DFT results

- orthorhombic CuRbSe₂TeZr (Cmcm): r2SCAN+rVV10 calculated band gap 0.06 eV
- monoclinic DyNa₂TbTe₄ (P2/m): r2SCAN+rVV10 electron mass (at 4° from a) 0.39 m_e, electron mass (along b) 0.41 m_e, electron mass (at 4° from the normal to the ab plane) 0.62 m_e
- trigonal CdO₆TeTi (P3̄1c): DFT-r2SCAN calculated least direct gap 3.14 eV, calculated band gap with spin-orbit coupling 2.81 eV
- orthorhombic GdLiSrTe₃ (Cmcm): r2SCAN+rVV10 sizes of spin moments (with spin-orbit coupling, Gd) 7.00 μB